DFT results

orthorhombic AgHg$_{2}$InTe$_{2}$Se$_{2}$ [Fmm2, No. 42] was studied in LDA, where its volume equals 30 Å³/atom.
Within optB88-vdW, Pd3HfSe5 [R3] is found to have a density of states within about 0.2 eV of the Fermi energy of 0.265 states/eV per atom.
Within HSE06, orthorhombic Cd$_{2}$HgS$_{2}$Te [Imm2, No. 44] is found to have a calculated smallest direct gap of 0.826 eV and a hole effective mass (harmonic mean over directions) of 0.224 m_0.
rhombohedral cadmium cyanamide [R$\bar{3}$m, No. 166] (+1.5% uniaxial strain along [1-100], other dimensions held) was studied in HSE06@PBE, where its calculated energy gap equals 3.5 eV.